Simulation summary

crystal; theory; remark; result
a single Fe adatom at an A step (with a square microfacet) of Ni(111); transition-state theory on r²SCAN+rVV10 with RPBE's prefactor; this method missed its lab check on barriers; rate constant k(25 °C) per path for terrace hops 1.1e+11 s⁻¹
one adsorbed silver atom at a step with a triangular microfacet (B type) on the (0001) surface of zirconium; transition-state theory on RPBE with PBEsol's prefactor; "the same calculation in r2SCAN+rVV10 missed its lab check on barriers; the program warned about an electronic state; the slab's magnetism may be an artefact; only a scale, as the barrier is under 3 kT"; "rate constant k(25 °C) per path for terrace hops 1.5e+11 s⁻¹; rate constant k(100 °C) per path for terrace hops 2.3e+11 s⁻¹; rate constant k(250 °C) per path for terrace hops 3.8e+11 s⁻¹; rate constant k(400 °C) per path for terrace hops 5e+11 s⁻¹"